At the r²SCAN+rVV10 level, the reaction Ru(tmm)(CO)3 → Ru(tmm)(CO)2* + CO (Ru(tmm)(CO)3 = tricarbonyl(trimethylenemethane)ruthenium) on (110) face of silicon in which every outermost atom carries one hydrogen atom (1.25 nm² supercell) (remark: not checked against measurements) shows an energy change of reaction from isolated reactants to adsorbed products of 0.64 eV, a reaction energy from the separated reactants to the separated products of 0.77 eV and a desorption energy of the gaseous by-product of 0.13 eV.
At the rev-vdW-DF2//r²SCAN+rVV10 level, the reaction O-H* + MoO2(acac)2 → O-MoO(OH)(acac)2* (MoO2(acac)2 = bis(acetylacetonato)dioxomolybdenum) on monoclinic ZrO₂(1̄11), hydroxylated (4.5 bridging OH per nm²) (1.33 nm² supercell) (remark: not checked against measurements; other bonds change too) shows a ΔE, separated reactants → adsorbed products, annealed surface of -1.69 eV.